MoOCl4* dissociation to MoCl4* + O* on CO/Mo(321) with 7.2 CO species/nm² (surface cell area 1.11 nm²) was studied in rev-vdW-DF2 (remark: this method missed its lab check on clean surfaces' barriers; the saddle has no imaginary mode on a rigid slab; the layer rearranges into a higher form than its reference, and a lower one may exist; any barrier to entering the layer is left out; further bonds break past the saddle), where its E_TS relative to the gas-phase reactant equals -4.33 eV.